First-principles data

Calculations on interstitial Ta in monoclinic ZrO2 (P21/c) with DD-RSH-CAM yield a nearest-neighbour Ta–O distance, charge state 0 of 2.06 angstrom and a nearest-neighbour Ta–O distance, charge state -1 of 2.07 angstrom.